{"formula": "AlFI3 adsorbed on Al-terminated D023-ZrAl3(110)", "xc": "optB88-vdW//rev-vdW-DF2", "remark": "the same calculation in rev-vdW-DF2 missed its lab check; some starts fell apart, so it may be short-lived", "formation energy referenced to solid Al and gas-phase HF, HI and H2 [eV]": -6.85}
{"formula": "a-In–Ga–Zn–O with cation ratio In:Ga:Zn = 1:2:1", "case": "In atom (bonded to 4 O; to 6 O without the defect; 3.38 Å from the defect) at an O vacancy holding one H (charge +1; as H on metal; the missing O was bonded to 1 In and 2 Ga; nearest metals Ga at 1.8 Å, Ga at 2.2 Å, In at 3.3 Å, In at 3.4 Å and Ga at 3.5 Å)", "xc": "HSE06 on r2SCAN geometries", "remark": "such values missed their lab check, which had only other elements; a learned potential made the glass", "quadrupole coupling constant C_Q of ¹¹⁵In [MHz]": -311}
{"formula": "amorphous In-Ga-O with In:Ga = 1:5", "case": "Ga atom (with a share of the trapped electrons; neighbours O at 1.96, 2.01, 2.02 and 2.11 Å; nearest metal Ga at 2.45 Å; 3.15 Å from the defect) at interstitial H (charge -1; as a hydroxyl; nearest metals Ga at 2.3 Å, Ga at 2.8 Å, Ga at 2.8 Å, Ga at 2.8 Å and Ga at 3.2 Å)", "xc": "HSE06 ΔSCF on r2SCAN geometries", "remark": "not checked against measurements; a learned potential made the glass; the structure isn't a minimum in HSE06; metals trap two of the electrons, and in HSE06 such forms are almost never as stable as charge +1; without the cell's charged background, about 0.2 eV higher per unit of positive charge", "Ga 2p core-level shift (CLS) from the mean Ga binding energy in the pristine film [eV]": -0.65}
{"formula": "β-Ga2O3", "sg": "C2/m", "case": "Li on Ga's site next to a vacancy of O, charge -2, on the O site with 3 Ga at 1.84 to 1.94 Å and the Ga site with 6 O at 1.94 to 2.07 Å", "xc": "r²SCAN", "remark": "the vacancy's electrons may be shared out unevenly", "mean Bader charge on 2 O atoms at 2.3 Å from the defect centre [e]": -1.32, "mean Bader charge on 2 Ga atoms at 2.4 Å from the defect centre [e]": 1.31, "mean Bader charge on 2 O atoms at 2.4 Å from the defect centre [e]": -1.32, "mean Bader charge on 2 O atoms at 3.0 Å from the defect centre [e]": -1.31, "mean Bader charge on 2 Ga atoms at 3.1 Å from the defect centre [e]": 1.99, "mean Bader charge on 2 O atoms at 3.1 Å from the defect centre [e]": -1.29}
{"formula": "surface reaction HCOOH(ads) → CHOH(ads) + O(ads) on Ru(10-15) precovered with 1.8 ethylcyclopentadienyl groups per nm²", "case": "surface cell area 1.69 nm²", "xc": "harmonic transition-state theory on rev-vdW-DF2", "remark": "this method missed its lab check on clean surfaces' barriers", "log10 kb (s⁻¹ per site, unit coverages) at 300 °C": -1.9}
{"formula": "hydrogen interstitial defect in amorphous In-W-Zn oxide of metal composition In:W:Zn = 3:1:2", "case": "+1 charge state, OH with O bonded to Zn×3 (1.92/2.08/2.12 Å), d(H···O) = 1.54 Å to the next O", "xc": "r²SCAN", "remark": "a learned potential made the glass; this method's wavenumbers just missed their lab check", "harmonic ν(O-H) [cm^-1]": 2772, "O–H bond length [Å]": 1.011, "QB(H) [e]": 0.63}
{"formula": "wurtzite-structure GaN containing 8.33 at.% calcium and 8.33 at.% silicon relative to total cations", "case": "(0001) thin film, in-plane biaxial strain -2%, one Ga40Ca4Si4N48 quasirandom supercell, homogeneous ferroelectric switching along the path through the planar h-BN-like configuration", "xc": "r²SCAN", "remark": "not checked against measurements", "transition-state energy for polarization switching, relative to the initial polar state [meV per formula unit]": 616.1, "energy of the polarization-reversed state with respect to the starting state, for a fixed dopant arrangement [meV per formula unit]": -0.4, "Psp (half the switching charge along c) [μC cm⁻²]": 139.8}
{"formula": "a-In–Ga–Zn–O with cation ratio In:Ga:Zn = 2:3:1", "case": "O atom (bonded to 3 In and 1 Zn; 2.95 Å from the defect) at an O vacancy holding one H (charge +1; as H on metal; the missing O was bonded to 1 In and 2 Ga; nearest metals Ga at 1.6 Å, In at 2.5 Å, Ga at 2.8 Å, Ga at 2.8 Å and In at 3.2 Å)", "xc": "HSE06 on r2SCAN geometries", "remark": "such values missed their lab check; a learned potential made the glass; includes a lasting rearrangement of the glass", "¹⁷O quadrupole coupling C_Q (eQV_zz/h) [MHz]": 2.77}
{"formula": "reaction Cu(Me-amd)* → Cu* + Me-amd* on Al/Cu-terminated θ-CuAl2(101)", "case": "Me-amd: N,N'-dimethylacetamidinate", "xc": "harmonic transition-state theory on rev-vdW-DF2", "remark": "this method missed its lab check on barriers", "log10(k1/s⁻¹), forward step, T = 200 °C": 8.1, "log10(k1/s⁻¹), forward step, T = 300 °C": 8.8, "log10(k1/s⁻¹), forward step, T = 400 °C": 9.3, "log10 kb (s⁻¹ per site, unit coverages) at 300 °C": 10.0, "log10 γ at 300 °C, γ = reaction probability per gas-surface collision": 0.0}
{"formula": "baddeleyite-type hafnium dioxide", "case": "complex formed by F at the O position and Ti at the Hf position (FO–TiHf), O sublattice position coordinated by 3 Hf atoms, mean separation 2.08 Å, total spin magnetization 1 μB (charge state 0), 2 μB (charge state -1)", "xc": "HISS", "remark": "such values missed their lab check", "lattice relaxation energy in charge state 0, starting from the relaxed structure of charge state -1 [eV]": 1.09, "S (q = 0, from the q = -1 geometry)": 17, "effective phonon energy ħΩ in charge state 0, along the 0/-1 configuration coordinate [meV]": 59, "lattice relaxation energy in charge state -1, starting from the relaxed structure of charge state 0 [eV]": 1.06, "S (q = -1, from the q = 0 geometry)": 18, "effective phonon energy ħΩ in charge state -1, along the 0/-1 configuration coordinate [meV]": 54}
{"formula": "a-SiO2 with 4.1 Si-CH3 groups/nm²", "case": "etch step (*O)2Si(CH3)2 + H2O(g) → (*O)2Si(CH3)(OH) + CH4(g) (H2O replacing CH3), at the Si atom initially bonded to two O (1.64, 1.65 Å) and two C (1.84, 1.85 Å), 1.85 Å bond cleaved, 1.45 nm² surface cell", "xc": "HSE06-D3(BJ)//r2SCAN+rVV10 with a CCSD(T) cluster correction", "remark": "not checked against measurements; one patch of a glass that a learned potential made; one site of one small amorphous model", "adsorption energy ΔE_ads of the unreacted species (more negative = more strongly bound) [eV]": -0.39}
{"formula": "2H-aluminum nitride", "case": "Mo at the Al position (MoAl), charge +1, spin 1, about C3v symmetry, nucleus: Al with 4 N at 1.87 to 1.91 Å, 3.18 Å from the atom with the most spin, mean of 6 alike", "xc": "r2SCAN on HSE06 geometries", "remark": "the isotropic part lacks core polarization", "isotropic ²⁷Al HFCC [MHz]": 11.0, "²⁷Al dipolar hyperfine coupling b (A∥ = a_iso + 2b) [MHz]": 1.03}
{"formula": "cubic diamond (carbon)", "case": "substitutional Ag (AgC), charge -1, spin 1, about C3v symmetry, nucleus: C with 4 C at 1.54 to 1.57 Å, 2.93 Å from the atom with the most spin, mean of 6 alike", "xc": "r2SCAN on HSE06 geometries", "remark": "in a test radical the isotropic part was over 25% off the all-electron value", "¹³C isotropic hyperfine parameter a_iso [MHz]": 4.69, "anisotropic ¹³C HFC A_aniso (A∥ = A_iso + 2A_aniso) [MHz]": 0.64}
{"formula": "the reactant complex of the gas-phase oxygen transfer IrCl(CO)2 + N2O → IrOCl(CO)2 + N2", "case": "singlet", "xc": "PBE0-D3(BJ)//ωB97X-D3(BJ)", "remark": "not checked against measurements; strong spin-orbit coupling is left out", "relative enthalpy ΔH at 298 K (isolated reactants taken as zero) [kJ mol⁻¹]": -40.3}
{"formula": "hydroxylated α-Al2O3(0001) surface with 15.3 bridging OH groups per nm²", "case": "band of the rock of CH3 bonded to Si (the 2nd highest in wavenumber of 3 such; 2 modes per cell) at the reacting site before the step O-SiMe3* + ZnEt2 → O-ZnEt* + SiMe3Et (earlier: SiMe3(NMe2) binds at O-H and loses NMe2 as HNMe2), cell area 1.4 nm²", "xc": "r2SCAN+rVV10", "remark": "such values missed their lab check in r2SCAN+rVV10", "ω_harm (lowest mode of the band) [cm^-1]": 755, "upper end of the band's harmonic frequency range [cm^-1]": 761}
{"formula": "the reaction Rh(hfac)(CO)2(g) + 5/2 H2(g) → Rh(s) + 2 CF3CHO(g) + 2 CO(g) + CH4(g)", "case": "hfac: hexafluoroacetylacetonate", "xc": "CCSD(T) with measured sublimation enthalpies", "heat of reaction at 298 K (ΔH) [eV]": 0.23}
{"formula": "Nb substituting for one Si atom at a depth of 0.5 Å in Si/Ti-terminated C54-TiSi2(131)", "case": "lattice constants ordered a < b < c", "xc": "RPBE on rescaled rev-vdW-DF2 geometries", "remark": "the same calculation in rev-vdW-DF2 missed its lab check on pure metals", "substitutional energy of Nb at the Si site (μ_Nb and μ_Si from the pure solids) [eV]": 0.31, "segregation energy E_seg with respect to the same type of site at a depth of 4.6 Å (negative if this site is favoured) [eV]": -1.11}
{"formula": "clean Ge(001)-(2×1)", "case": "reaction Si2H6(g) → Si2H5* + H* (dissociative adsorption; Si2H5 goes to the Ge atom and H to the B atom) at the two atoms of one dimer (bare Ge and bare B), 2.56 nm² surface cell", "xc": "HSE06-D3(BJ)//r2SCAN+rVV10", "remark": "r2SCAN+rVV10 missed its lab check on barriers; a barrierless path may exist; one fragment hasn't reached its own site", "activation energy with respect to the adsorbed reactant [eV]": 0.21, "saddle-point energy relative to the separated reactants [eV]": -0.53, "overall activation energy, largest rise from any state to a later one [eV]": 0.21}
{"formula": "W self-diffusion along the coherent interface of W(001) with TiN(001)", "case": "surface cell ratio 1:1, misorientation 0°, ε1 = 5.9% and ε2 = 5.9% in TiN", "xc": "RPBE", "remark": "the same calculation in r2SCAN missed its lab check; an idealized interface", "W vacancy formation energy [eV]": 2.77, "energy of formation of a W self-interstitial [eV]": 7.01}
{"formula": "cubic gallium(III) arsenide", "case": "complex formed by antisite As on the Ga sublattice and antisite Ga on the As sublattice (AsGa–GaAs), charge 0, atom: As with 4 Ga at 2.44 to 2.49 Å, 3.9 Å from the defect", "xc": "r2SCAN ΔSCF", "remark": "such values missed their lab check; one k-point can split like atoms by about 0.3 eV", "As 3d binding energy shift with respect to the pristine bulk [eV]": -0.18, "initial-state As 3d binding-energy shift with respect to the pristine crystal [eV]": -0.16, "final-state relaxation contribution to the As 3d BE shift from the perfect-lattice value [eV]": -0.02}
{"formula": "amorphous organosilica (SiCOH) with a quarter of its siloxane linkages replaced by Si-CH2-Si (represented by Si32C16O48H32)", "case": "reaction Si-C + H2S → Si-SH + H-C of one molecule with one Si-C bond, lowest identified by screening such bonds", "xc": "rev-vdW-DF2 on r2SCAN+rVV10 geometries", "remark": "the same calculation in r2SCAN+rVV10 missed its lab check on reaction energies; the glass is a bond-switching model", "reaction energy relative to the gas-phase molecule and the pristine glass (negative = exothermic) [eV]": -0.62}
{"formula": "reaction of ScCl3 with HBr to form ScBrCl2 and HCl in the gas phase", "xc": "r2SCAN-D4//ωB97X-D3(BJ)", "remark": "the same calculation in ωB97M-V missed its lab check on transition metals' reaction enthalpies", "heat of reaction ΔH at 298 K [kJ mol⁻¹]": -0.4}
{"formula": "surface-hydroxylated m-ZrO2(-111) (4.5 OH_br/nm²)", "case": "C atom (bonded to 2 C and F, and to Zr of the surface) of intact adsorbed hexafluorobutadiene, surface coverage 0.75 nm⁻²", "xc": "PBEsol ΔSCF on r2SCAN+rVV10 geometries", "remark": "not checked against measurements", "carbon 1s core-level binding-energy shift relative to carbon bonded to 2 carbon and F in gaseous C4F6 [eV]": -3.53}
{"formula": "gaseous Y(iPr-fmd)3", "case": "name: tris(N,N'-diisopropylformamidinato)yttrium", "xc": "ωB97X-D3(BJ)", "distance from central Y to ligand N [Å]": 2.355, "N-Y-N bond angle (min.) [deg]": 58, "max. bond angle N-Y-N [deg]": 151}